4H-SiC (space group P63mc), interstitial Mo, 4H polytype, charge +2, spin 1, about Cs symmetry, nucleus: Si with 4 C at 1.86 to 1.88 Å, 3.97 Å from the atom with the most spin by HSE (remark: the ground state is unsure; the isotropic part lacks core polarization) → isotropic ²⁹Si hyperfine parameter A_iso 6.34 MHz, anisotropic ²⁹Si hyperfine constant b (A∥ = a + 2b) 0.21 MHz
elemental silicon (Si), selenium-bismuth pair (Se_Si–Bi_Si), charge 0, spin 1/2, about C3v symmetry, nucleus: Si with 4 Si at 2.36 to 2.37 Å, 5.81 Å from the atom with the most spin, mean of 6 alike by HSE (remark: probably depends on the cell's size; the isotropic part lacks core polarization) → isotropic ²⁹Si hyperfine parameter A_iso -20.3 MHz, anisotropic ²⁹Si hyperfine constant b (A∥ = a + 2b) -0.46 MHz
zinc-blende SiGe (space group F-43m), Ta on Si's site, an ordered alloy, charge 0, spin 1/2, about D2d symmetry, nucleus: Si with 4 Ge at 2.39 to 2.40 Å, 7.87 Å from the atom with the most spin, mean of 8 alike by PBEsol on HSE06 geometries (remark: the isotropic part lacks core polarization) → isotropic ²⁹Si hyperfine parameter A_iso -3.34 MHz, anisotropic ²⁹Si hyperfine constant b (A∥ = a + 2b) 0.13 MHz
α-aluminum(III) oxide, zirconium-silicon pair (Zr_Al–Si_Al), charge +1, spin 1/2, about C1 symmetry, nucleus: Si with 6 O at 1.69 to 1.91 Å, part of the defect, 3.31 Å from the atom with the most spin by PBEsol on HSE06 geometries (remark: this charge is never the stable one; the isotropic part lacks core polarization) → isotropic ²⁹Si hyperfine parameter A_iso -112 MHz, anisotropic ²⁹Si hyperfine constant b (A∥ = a + 2b) -1.88 MHz
disilicon dinitride oxide (Si2N2O) (space group Cmc21), fluorine-fluorine pair (F_O–F_O), charge -1, spin 1/2, about Cs symmetry, nucleus: Si with 3 N at 1.77 to 1.80 Å and 2 F at 1.89 to 1.91 Å, with the most spin, mean of 2 alike by HSE (remark: this charge is never the stable one; the isotropic part lacks core polarization) → isotropic ²⁹Si hyperfine parameter A_iso -289 MHz, anisotropic ²⁹Si hyperfine constant b (A∥ = a + 2b) -24.3 MHz
α-quartz SiO2 (space group P3221), Zr on Si's site next to Zr on Si's site, charge +1, spin 1/2, about C1 symmetry, nucleus: Si with 4 O at 1.61 Å, 4.24 Å from the atom with the most spin by PBEsol on HSE06 geometries (remark: the isotropic part lacks core polarization) → isotropic ²⁹Si hyperfine parameter A_iso -0.27 MHz, anisotropic ²⁹Si hyperfine constant b (A∥ = a + 2b) -0.23 MHz
β-trisilicon tetranitride, iridium-for-silicon substitution (Ir_Si), charge -2, spin 1/2, about C1 symmetry, nucleus: Si with 4 N at 1.63 to 1.75 Å, 3.16 Å from the atom with the most spin by DD-PBE0 on HSE06 geometries (remark: the ground state is unsure; the isotropic part lacks core polarization) → isotropic ²⁹Si hyperfine parameter A_iso -7.43 MHz, anisotropic ²⁹Si hyperfine constant b (A∥ = a + 2b) -1.05 MHz
HfSiO4 (space group I41/amd), Al on Si's site next to Ti on Hf's site, charge +2, spin 3/2, about C1 symmetry, nucleus: Si with 4 O at 1.60 to 1.66 Å, 3.52 Å from the atom with the most spin by DD-PBE0 on HSE06 geometries (remark: the isotropic part lacks core polarization) → isotropic ²⁹Si hyperfine parameter A_iso 12.5 MHz, anisotropic ²⁹Si hyperfine constant b (A∥ = a + 2b) -0.26 MHz
HfZrO4 (space group Pc), Si on Hf's site next to Si on Hf's site, polar orthorhombic phase, Hf and Zr in alternate (001) planes, charge -1, spin 1/2, about C1 symmetry, nucleus: Si with 5 O at 1.71 to 1.83 Å, part of the defect, 6.45 Å from the atom with the most spin by PBEsol on HSE06 geometries (remark: this charge is never the stable one; the isotropic part lacks core polarization) → isotropic ²⁹Si hyperfine parameter A_iso 0.09 MHz, anisotropic ²⁹Si hyperfine constant b (A∥ = a + 2b) -0.10 MHz
zirconium(IV) silicate (ZrSiO4) (space group I41/amd), nitrogen-fluorine pair (N_O–F_O), charge +1, spin 1/2, about Cs symmetry, nucleus: Si with 3 O at 1.62 to 1.63 Å and 1 N at 1.74 Å, 1.74 Å from the atom with the most spin by r2SCAN on HSE06 geometries (remark: the isotropic part lacks core polarization) → isotropic ²⁹Si hyperfine parameter A_iso 35.4 MHz, anisotropic ²⁹Si hyperfine constant b (A∥ = a + 2b) 0.93 MHz